DFT results

At the RPBE level, a regular Si-N bond near the interface of nitrided SiO2 on 4H-SiC(11-20) (0.8 Å into the 4H-SiC from interface 1, total charge 0, reaction: among the atoms of Si-N + HF, a step that breaks F-H and forms Si-F and N-H) (remark: one path at one site in one model; not checked against measurements) shows an EIS relative to neutral site + HF(g) of 0.58 eV and a final-state energy, EFS, with the bare neutral site and HF in the gas phase as the energy zero of 1.24 eV.

According to RPBE, a regular Hf-O bond near the interface of amorphous HfO2 on amorphous InGa3Zn2O8 (1.6 Å into the amorphous HfO2 from interface 2, total charge 0, reaction: Hf-O + HF → Hf-F + H-O) (remark: one path at one site in one model; the start was held apart, and is no minimum; not checked against measurements) has an EIS relative to neutral site + HF(g) of 1.50 eV.

At the RPBE level, an O vacancy near the interface of monoclinic HfO2 with its (001) face on amorphous SiO2 (2.2 Å into the amorphous SiO2 from interface 1, total charge 0, reaction: among the atoms of Si-Si + HF, a step that breaks Hf-F, O-Si, Si-F, Si-O and Si-H and forms Si-H and Si-F) (remark: one path at one site in one model; not checked against measurements) shows an EIS relative to neutral site + HF(g) of -2.27 eV and a final-state energy, EFS, with the bare neutral site and HF in the gas phase as the energy zero of -1.01 eV.

According to hybrid DFT (HSE06), normal Al-O bond near the interface of a-Al2O3 on a-In3GaZn2O8 (2.8 Å into the amorphous Al2O3 from interface 2, total charge 0, reaction: among the atoms of Al-O + HF, a step that breaks O-Al, Al-O, Al-O and O-H and forms Al-O, Al-O and O-H) (remark: one path at one site in one model; not checked against measurements) has an EIS relative to neutral site + HF(g) of 0.11 eV and a final-state energy, EFS, with the bare neutral site and HF in the gas phase as the energy zero of -0.36 eV.